First-principles data

According to DFT (r2SCAN), LuBiO₂ (space group R3̄m, no. 166) has a near-Fermi-level density of states (DOS, window half-width ≈ 0.2 eV) of 0.113 states/eV per atom.
According to hybrid DFT (HSE06), a (110) slab of La₂RhSn₄ (space group Amm2, no. 38) (8.1 Å thick) has a near-Fermi-level density of states (DOS, window half-width ≈ 0.2 eV) of 0.512 states/eV per atom.
At the r²SCAN+SOC level, a (100) slab of Ga₃NAsSb (space group Imm2, no. 44) (3.7 Å thick) shows a near-Fermi-level density of states (DOS, window half-width ≈ 0.2 eV) of 0.160 states/eV per atom.
According to hybrid DFT (HSE06), a (112̄0) slab of BaPtGa₂ (space group R3̄m, no. 166) (8.6 Å thick) has a near-Fermi-level density of states (DOS, window half-width ≈ 0.2 eV) of 0.680 states/eV per atom.
At the DFT (r2SCAN) level, a (001) slab of Sr₅Ga₂ (space group C2/c, no. 15) (4.0 Å thick) shows a near-Fermi-level density of states (DOS, window half-width ≈ 0.2 eV) of 1.470 states/eV per atom.
At the r²SCAN+rVV10 level, the (10-10) surface of ScNi2Sb (space group P63/mmc) (10.9 Å film) shows a near-Fermi-level density of states (DOS, window half-width ≈ 0.2 eV) of 0.628 states/eV per atom.
According to r²SCAN+SOC, the (101) surface of YHfCu4 (space group P4/mmm) (9.3 Å film) has a near-Fermi-level density of states (DOS, window half-width ≈ 0.2 eV) of 0.735 states/eV per atom.
At the DFT (r2SCAN) level, ScTa₂Ru (space group Immm, no. 71) shows a near-Fermi-level density of states (DOS, window half-width ≈ 0.2 eV) of 0.730 states/eV per atom and a ⟨v_F⟩ of 3.934 10⁵ m/s.